DFT results

## In3BN3P (P3m1), biaxially strained by -2% in the (11-20) plane
PBEsol results
ΔE vs. the undeformed cell: 10.15 meV/atom
average in-plane stress (σ_xx + σ_yy)/2 (tensile > 0): -5.598 GPa

## Zn3S2Se (P3m1), biaxially strained by -1.5% in the (0001) plane
r2SCAN results
calculated energy gap: 2.17 eV